First-principles data

Crystal & System & Theory & Remark & CBM depth below vacuum [eV] \\
\hline
InOCl & free-standing 2D crystal & DFT-r2SCAN & - & 4.66 \\
ordered Sn$_{0.5}$Ge$_{0.5}$Se$_{0.5}$Te$_{0.5}$ & free-standing 2D crystal & PBE+D3(BJ) & doubtful & 3.45 \\
AsSbI$_{6}$ & free-standing 2D crystal & DFT-PBEsol & - & 3.96 \\
Ga$_{3}$As$_{2}$N & free-standing 2D crystal, same cell size and shape as Ga$_{3}$P$_{2}$N & HSE03 & - & 3.21 \\